{"formula": "Ta3MoSi2", "sg": "Fmm2", "case": "(110) facet, 4.3 Å thick", "xc": "r²SCAN+SOC", "remark": "doubtful", "E_vac − E_F [eV]": 4.02}
{"formula": "GaAl3As3Sb", "sg": "P3m1", "case": "(11-20) facet, 4.1 Å thick", "xc": "HSE06", "surface energy per unit area [J m-2]": 0.52}
{"formula": "HgZn2S3", "case": "film with its surfaces parallel to the (11-20) planes, ~8 Å thick, indexed on the ordered crystal's axes, outermost S replaced by Se", "xc": "PBEsol+D3(BJ)", "conduction band minimum below the vacuum level [eV]": 4.19}
{"formula": "SrLaCu2Sb2", "sg": "P-3m1", "case": "(11-20) surface, 8.8 Å film", "xc": "PBEsol", "density of states within about 0.2 eV of the Fermi energy [states/eV per atom]": 0.413}